DFT results

At the rev-vdW-DF2 level, an ordered monolayer of C6H6O (R-OH → RO* + H*, R = phenyl, H* on a surface anion) on bare rutile TiO2(110) (coverage 5.23 molecules nm⁻², 2 per surface cell) (remark: this kind of calculation missed its lab check; sensitive to the slab's thickness; such changes were mostly too negative; not every molecule is bonded to the surface; protons moved, so the layer isn't quite the equation's product) shows a work function change upon coating (vacuum level shift, no band bending) of -1.36 eV.
At the r2SCAN+rVV10 on rev-vdW-DF2 geometries level, an ordered monolayer of the alcohol C4H10O (R-OH → RO* + ½ H2, R = butyl) on bare Al(111) (4.84 molecules per nm², 1 per cell) (remark: this kind of calculation missed its lab check; such changes were mostly too negative; a thicker slab binds a little more weakly) shows a work function shift relative to the uncoated surface of -1.73 eV.
At the optB88-vdW on rev-vdW-DF2 geometries level, an ordered monolayer of the amine C4H11N (R-NH2 → RNH2*, R = butyl) on bare Rh(111) (5.36 molecules per nm², 1 per cell) (remark: this kind of calculation missed its lab check; such changes were mostly too negative; noisy by about 0.05 eV) shows a work function shift relative to the uncoated surface of -3.35 eV.
At the r2SCAN+rVV10 on rev-vdW-DF2 geometries level, an ordered monolayer of the carboxylic acid C7H5F9O2 (R-COOH → RCOO* + ½ H2, R = 1H,1H,2H,2H-perfluorohexyl) on (111) face of bare silver (coverage 3.47 molecules nm⁻², 1 per surface cell) (remark: this kind of calculation missed its lab check; such changes were mostly too negative) shows a work function shift relative to the uncoated surface of 1.47 eV.
According to optB88-vdW on rev-vdW-DF2 geometries, an ordered monolayer of the phosphonic acid C6H2F5O3P (R-PO(OH)2 → RPO3H* + H*, R = pentafluorophenyl, H* on a surface anion) on clean GaN(10-10) surface (coverage 4.06 molecules nm⁻², 2 per surface cell) (remark: this kind of calculation missed its lab check; such changes were mostly too negative; protons moved, so the layer isn't quite the equation's product) has a work function change upon coating (vacuum level shift, no band bending) of 1.73 eV.
At the BEEF-vdW on rev-vdW-DF2 geometries level, an ordered monolayer of the silanetriol C10H7F17O3Si (O-H* + R-Si(OH)3 → O-Si(OH)2R* + H2O, R = 1H,1H,2H,2H-perfluorodecyl) on 4H-SiC(0001), with one OH on each top Si atom (2.44 molecules per nm², 1 per cell) (remark: this kind of calculation missed its lab check; on the hexagonally stacked one of this polytype's two terraces; such changes were mostly too negative; the silanes aren't cross-linked; the uncoated slab has two close forms, which differ in work function) shows a work function change upon coating (vacuum level shift, no band bending) of 0.29 eV.
At the optB88-vdW on rev-vdW-DF2 geometries level, an ordered monolayer of the carboxylic acid C19H38O2 (R-COOH → RCOO* + H*, R = octadecyl, H* on a surface anion) on clean AlN(10-10) surface (coverage 4.32 molecules nm⁻², 2 per surface cell) (remark: this kind of calculation missed its lab check; such changes were mostly too negative) shows a work function change upon coating (vacuum level shift, no band bending) of -0.64 eV.
According to optB88-vdW on rev-vdW-DF2 geometries, an ordered monolayer of the carboxylic acid C12H25NO2 (R-COOH → RCOO* + ½ H2, R = 11-aminoundecyl) on bare Pt(111) (4.28 molecules per nm², 2 per cell) (remark: this kind of calculation missed its lab check; such changes were mostly too negative; noisy by about 0.05 eV) has a work function shift relative to the uncoated surface of -2.67 eV.
According to r2SCAN+rVV10 on rev-vdW-DF2 geometries, an ordered monolayer of the phosphonic acid C11H23O3P (R-PO(OH)2 → RPO3H* + H*, R = undec-10-enyl, H* on a surface anion) on bare monoclinic HfO2(001) substrate (coverage 2.53 molecules nm⁻², 2 per surface cell) (remark: this kind of calculation missed its lab check; such changes were mostly too negative; the surface may rebuild to a lower form; protons moved, so the layer isn't quite the equation's product; includes a rearrangement of the surface) has a work function change upon coating (vacuum level shift, no band bending) of -1.88 eV.
At the rev-vdW-DF2 level, an ordered monolayer of the amine C18H39N (R-NH2 → RNH2*, R = octadecyl) on (0001) face of bare ruthenium (coverage 4.54 molecules nm⁻², 2 per surface cell) (remark: this kind of calculation missed its lab check; such changes were mostly too negative) shows a work function shift relative to the uncoated surface of -3.03 eV.
According to BEEF-vdW on rev-vdW-DF2 geometries, an ordered monolayer of the thiol C7H8S (R-SH → RS* + H*, R = benzyl, H* on a surface anion) on bare monoclinic ZrO2(-111) substrate (coverage 4.51 molecules nm⁻², 2 per surface cell) (remark: this kind of calculation missed its lab check; such changes were mostly too negative; protons moved, so the layer isn't quite the equation's product) has a work function change upon coating (vacuum level shift, no band bending) of -1.20 eV.
According to rev-vdW-DF2, an ordered monolayer of the thiol C11H25NS (R-SH → RS* + ½ H2, R = 11-aminoundecyl) on clean RuAl(110) surface (coverage 5.32 molecules nm⁻², 2 per surface cell) (remark: this kind of calculation missed its lab check; r2SCAN+rVV10's magnetism here may be an artefact; such changes were mostly too negative) has a work function shift relative to the uncoated surface of -0.75 eV.
According to BEEF-vdW on rev-vdW-DF2 geometries, an ordered monolayer of the carboxylic acid C13H26O2 (R-COOH → RCOO* + H*, R = dodecyl, H* on a surface anion) on wurtzite ZnO, clean (10-10) surface (coverage 3.98 molecules nm⁻², 2 per surface cell) (remark: this kind of calculation missed its lab check; such changes were mostly too negative) has a work function change upon coating (vacuum level shift, no band bending) of -0.51 eV.
At the optB88-vdW on rev-vdW-DF2 geometries level, an ordered monolayer of the amine C6H7N (R-NH2 → RNH2*, R = phenyl) on bare W(110) (3.54 molecules per nm², 1 per cell) (remark: this kind of calculation missed its lab check; such changes were mostly too negative; noisy by about 0.05 eV; a ring has leant over, and binds through its carbons) shows a work function shift relative to the uncoated surface of -1.88 eV.
According to rev-vdW-DF2, an ordered monolayer of the carboxylic acid C8H8O2 (R-COOH → RCOO* + ½ H2, R = benzyl) on bare Cu(111) (5.21 molecules per nm², 2 per cell) (remark: this kind of calculation missed its lab check; such changes were mostly too negative) has a work function shift relative to the uncoated surface of -0.82 eV.
According to BEEF-vdW on rev-vdW-DF2 geometries, an ordered monolayer of the phosphonic acid C12H27O3P (R-PO(OH)2 → RPO3H* + H*, R = dodecyl, H* on a surface anion) on bare tetragonal SrTiO3(001), SrO-ended (2.2 molecules per nm², 2 per cell) (remark: this kind of calculation missed its lab check; such changes were mostly too negative; protons moved, so the layer isn't quite the equation's product; includes a rearrangement of the surface) has a work function change upon coating (vacuum level shift, no band bending) of 2.02 eV.